Computed values

| Formula | Space group | Functional | Formation enthalpy [eV atom⁻¹] |
|---|---|---|---|
| TiP2 | C2/m | DFT-r2SCAN | -0.7 |
| AgMgAlTe3 | C2221 | r2SCAN+rVV10 | -0.6 |
| Ca2PtSi | Cmcm | DFT-r2SCAN | -0.8 |
| CdVO3 | P21/c | r2SCAN+U | -2.0 |